formula  space group  case  functional  remark  result
VW2Si6  C222  -  hybrid DFT (HSE06)  -  average DOS within approximately ±0.2 eV of the Fermi level 0.214 states/eV per atom
tetragonal PbTiO3  P4mm  Ir substituting for Pb, 1 in 8  hybrid DFT (HSE06)  doubtful: it includes the strain energy of another functional's geometry  substitution energy E_sub 3.42 eV
orthorhombic NbCoAs  Pnma  neutral cobalt-on-niobium antisite (CoNb), 24-atom cell  DFT-PBEsol  -  average DOS within approximately ±0.4 eV of the Fermi level 0.781 states/eV per atom; spin polarization near EF -7.21 %; net spin magnetisation per cell 2.184 Bohr magnetons; largest atomic spin magnetic moment 1.080 Bohr magnetons
rhombohedral K3Ir2O6  R-3  neutral iridium monovacancy (VIr) (site 2 of 3), 44-atom cell, from the pure elements  DFT (r2SCAN)  doubtful: the cells may be in different spin or electronic states, so their differences needn't come from the stated change  E_form 2.22 eV
orthorhombic Zr3MoSi2  Pmc2_1  manganese dopant on a molybdenum site (MnMo), 1 in 4  DFT-PBEsol  -  average DOS within approximately ±0.4 eV of the Fermi level 0.749 states/eV per atom; spin polarization near EF -0.42 %; net spin magnetisation per cell 1.35 Bohr magnetons; largest atomic spin magnetic moment 2.575 Bohr magnetons
rhombohedral KCaBr3  R-3  -  hybrid DFT (HSE06)  -  theoretical Eg^dir 5.895 eV
monoclinic In6TeS2Se3  Cm  2D form, 2 layers  SG4  doubtful  electron affinity χ 4.29 eV
tetragonal Sr2Rh3AgSb4  P-4m2  -  r2SCAN+SOC  -  average DOS within approximately ±0.4 eV of the Fermi level 0.537 states/eV per atom
cubic Sr2NF  Fd-3m  -  DFT-PBEsol  -  Hill-averaged Poisson ratio 0.245; isotropic aggregate VP 4.897 km s⁻¹; speed of sound (shear waves, polycrystal) 2.846 km s⁻¹; θD from elastic constants 355.9 K
monoclinic Ga2Te2BrI  Cm  neutral tellurium-on-iodine antisite (TeI), 36-atom cell, from the pure elements  BLYP+D3(BJ)  doubtful: it includes the strain energy of another functional's geometry  E_form 2.06 eV
hexagonal Zr3SnTe8  P6_3mc  neutral tellurium monovacancy (VTe) (site 4 of 4), 24-atom cell  MS-B86bl  -  average DOS within approximately ±0.4 eV of the Fermi level 0.364 states/eV per atom
Hf3Te  P1  neutral Te vacancy, 32-atom cell, Hf-rich  hybrid DFT (HSE06)  doubtful: it includes the strain energy of another functional's geometry  E_form 1.60 eV